Task: estimate the PBEsol on r2SCAN+rVV10 geometries result for a slab model of the monoclinic HfO₂ (100) surface (P21/c, free-standing, 6 cation layers) (NH-for-O exchange at a coverage of 1 per 27 Å² on each surface) (remark: not checked against measurements).
Answer: γ_surf (mean of both faces, relative to the crystal and free NH3 and H2O at 0 K) 2.37 J m⁻², relative energy ΔE with the bulk m-phase (P21/c) and isolated NH₃ and H₂O at 0 K as reference states 671.2 meV per cation and ΔE_rxn of the bare slab with NH₃, evolving H₂O, per O exchanged for NH (negative if exothermic) 0.946 eV

Q: What does one-shot HSE06 on r2SCAN+rVV10 orbitals and geometries give for an unsupported 8-cation-layer (011) slab cleaved from ferroelectric o-ZrO₂ (Pca21) (polar c axis, OH⁻ groups added to the positive face and H⁺ ions to the negative face, 1 of each per 38 Å² surface cell) (remark: not checked against measurements)?
A: The γ_surf (mean of both faces, relative to the crystal and free H2O at 0 K) is 1.05 J m⁻², the relative energy (references: bulk monoclinic P21/c and free H₂O, 0 K) is 371.9 meV per cation and the energy of the uncleaved crystal above the bulk monoclinic phase (space group P21/c) is 62.4 meV per cation.

Task: estimate the r2SCAN on r2SCAN+rVV10 geometries result for a slab model of the monoclinic Hf₀.₅Zr₀.₅O₂ (110) surface (P21/c, free-standing, 8 cation layers) (Hf and Zr planes interleaved one by one, at the film's relaxed in-plane lattice constants, as-cut reference areas, both faces bare) (remark: not checked against measurements).
Answer: γ_surf (mean of both faces) 1.53 J m⁻², ΔE vs. bulk monoclinic (P21/c) 457.7 meV per cation, energy of the uncleaved crystal above the bulk monoclinic phase (space group P21/c) 0.3 meV per cation and abs(E_vac(top face) − E_vac(bottom face)) 0.02 eV